Ba₂Fe₂O₇Si (space group Cmm2, no. 35); r²SCAN+U; bulk modulus 87 GPa